Cs4RbCuO2Te in P4/mmm, +2.25% shear strain between [110] and [001]; DFT (PBEsol) (remark: without LO-TO splitting); top zone-centre optical mode: 608 1/cm
monoclinic Al2Ga2N3As in Cm, monoclinic; HISS; volume: 13.1 Å^3/atom
In2Ga3As2Sb3 in R3m, +0.5% biaxial strain in the (10-10) plane; DFT (r2SCAN); volume: 29.0 Å^3/atom
tetragonal Sc3RuPt2 in P4/mmm, tetragonal; PBEsol+DMFT; largest persistent d-electron local moment in the paramagnet: 0.034 μ_B; max. d-shell μ_inst: 1.433 μ_B; quasiparticle mass renormalisation: 1.015
orthorhombic HfNi4Ga in Cmmm, orthorhombic; PBEsol+DMFT; largest persistent d-electron local moment in the paramagnet: 0.065 μ_B; max. d-shell μ_inst: 1.019 μ_B; quasiparticle mass renormalisation: 1.306
rhombohedral Ba2LaTaO6 in R-3, rhombohedral; vdW-DF2; calculated minimum direct energy gap: 3.686 eV
Ta2Al in Fmmm; r2SCAN+SOC; volume: 17.2 Å^3/atom
orthorhombic CaAlSi in Imma, orthorhombic; SG4; heat of formation: -0.40 eV/atom